DFT results

GaBP2 (space group P3m1), +1.6% biaxial strain parallel to (11-20) by evGW0@r2SCAN => calculated VBM–CBM gap 0.9 eV
Pb3MgSe4 (space group R-3m), [1-100] axis strained by +1.5%, remaining dimensions unchanged by HSE06 hybrid DFT => calculated VBM–CBM gap 0.8 eV